Simulation summary

GGA-PBEsol run on tetragonal NiLuSi (I41md) (remark: without LO-TO splitting) finished: highest phonon wavenumber at q = 0 (without LO–TO splitting) = 412 cm⁻¹